Computed values

1. second activated complex formed as HCl splits the silicon–oxygen bond of Si(OSiH3)(OH)2-OSiH3 (a cluster mimicking SiO2) in aqueous solution, 3 further explicit waters, etchant at 1 mol/L, its parts already together, associative path; at this point: Si-O breaks: ωB97M-V/SMD//B3LYP-D4 WBI of the Si–O bond to the leaving group 0.19, IAO-derived charge of the silicon center 1.76 e, IAO-derived partial atomic charge on the O being displaced -0.87 e
2. hydroxylated monoclinic ZrO2(-111), with 4.5 bridging OH per nm², tetrakis(ethylmethylamido)hafnium adsorbed, 1.33 nm² cell: optB88-vdW//r²SCAN+rVV10 (remark: not checked against measurements; includes a rearrangement of the surface) molecular E_ads, negative for exothermic adsorption -2.22 eV
3. low-cristobalite SiO2(101) with 4.9 single silanol groups per square nanometre, reaction O-MoCl4* + BH3 → O-MoHCl3* + BH2Cl (ligand swap with a co-reactant; following O-H* + MoCl5 → O-MoCl4* + HCl; the grafted Mo is bonded to one O of the surface), 1.63 nm² simulation cell: transition-state theory on HSE06-D3(BJ)//r²SCAN+rVV10 with a ωB97M-V cluster correction (remark: not checked against measurements; the products lie above the transition state) log10(k/s⁻¹) from the adsorbed state at 100 °C 8.1, log10(k/s⁻¹) from the adsorbed state at 200 °C 9.3, log10(k/s⁻¹) from the adsorbed state at 300 °C 10.1, log10(k/s⁻¹) from the adsorbed state at 400 °C 10.7
4. amorphous InGaZnO4 generated with a cooling rate of 3 K/ps, O atom (neighbours Ga at 1.83 Å (which has 4 O), Zn at 1.89 Å (4 O), Ga at 2.00 Å (4 O), In at 2.65 Å (6 O); 2.06 Å from the defect) at an O vacancy (charge +2; the missing O was bonded to 2 Ga and 1 Zn; nearest metals Ga at 1.9 Å, Zn at 1.9 Å, Ga at 2.0 Å, Zn at 3.2 Å and Zn at 3.3 Å): HSE06 on r²SCAN geometries (remark: such values missed their lab check; a learned potential made the glass) ¹⁷O C_Q 4.83 MHz, η_Q 0.65
5. gas-phase reaction WOI2 → WI2 + O: a collision-limit estimate on r²SCAN-D4//PBE0-D3(BJ) with Lindemann falloff (remark: not checked against measurements) log10 of an upper bound on the rate constant in s⁻¹ at 300 °C, in 100 Pa of N2 -52.7
6. monoclinic hafnia, complex formed by Si substituting for Hf and Ba substituting for Hf, charge -2, C1 symmetry, local vibrational mode: the highest of 2, mainly a stretch of O-Si: DFT-r2SCAN (remark: its lab check passed, but had no case like this) change in harmonic wavenumber when the defect's silicon-28 atom is replaced by silicon-30 -3.7 cm^-1, Δω_harm (¹⁶O → ¹⁸O at an O site 1.67 Å from the defect Si) -37.4 cm^-1
7. Cu at the grain boundary of a Σ7 (321)[-111] symmetric tilt bicrystal of fcc Rh, substituted for Rh, areal solute concentration 3.7 atoms/nm²: PBEsol + Landauer transport (remark: the same calculation in r2SCAN missed its lab check on pure metals' clean boundaries; may not be converged) additional specific resistance due to the solute -0.050 fΩ m², resistance–area product (RA) 0.456 fΩ m², mean electron reflectance 51.1 %, area-normalized Landauer conductance 1.121 ×10¹⁵ S/m²
8. Pd + Sn system (two neutral atoms in free space), ΔE = E_pair − ΣE_atom, lowest electronic state identified: scalar-relativistic PBE0 (remark: not checked against measurements) pair interaction energy at an interatomic distance of 0.8 Å 635.9 eV, pair interaction energy at an interatomic distance of 0.9 Å 399.4 eV, pair interaction energy at an interatomic distance of 1 Å 257.1 eV, pair interaction energy at an interatomic distance of 1.1 Å 167.5 eV, pair interaction energy at an interatomic distance of 1.2 Å 108.6 eV, pair interaction energy at an interatomic distance of 1.3 Å 69.54 eV
9. EtCOOH adsorbed on Si(100)-(2×1), with one Cl on each dimer atom, coverage 0.85 per nm², reacted: 1 of its O on 1 Si, 1 of its C on 1 Si, inserted into a surface bond, and in the surface 1 Si-Si bond opened: ωB97M-V//r²SCAN+rVV10 (remark: not checked against measurements; other products may be lower) E_ads for reactive adsorption from the gas phase (negative if exothermic) -0.67 eV
10. polar orthorhombic (Pca21) HfO2 with In on 3.12% of the cation sites and Nb on 3.12% of the cation sites, zero stress, single Hf30InNbO64 SQS, single domain, axis 1 ∥ long axis, axis 3 ∥ P (fluorite reference): DFT (LDA) (remark: not checked against measurements) second-order elastic constant C11 421 GPa, second-order elastic constant C22 413 GPa, second-order elastic constant C33 398 GPa, second-order elastic constant C23 140 GPa, second-order elastic constant C13 132 GPa, second-order elastic constant C12 170 GPa
11. GeSi3 (P-4m2), Cu on Si's site, an ordered alloy, on the 2g site with 2 Si + 2 Ge neighbours at a mean 2.38 Å: DD-RSH-CAM (remark: this charge state isn't settled) minimum Cu–Si interatomic distance in charge state +1 2.30 angstrom, off-centre displacement of the Cu atom at charge +1 0.22 angstrom
12. amorphous WO3 with 4.1 OH per nm² (a model of tungsten's native oxide), reaction O-H* + HfCl4 → O-HfCl3* + HCl, 1.46 nm² cell: optB88-vdW//r²SCAN+rVV10 (remark: not checked against measurements; one patch of a glass that a learned potential made) reaction energy from the separated reactants to the adsorbed products -1.01 eV, overall energy change of reaction from isolated reactants to isolated products -0.75 eV, ΔE_des (gaseous product) 0.26 eV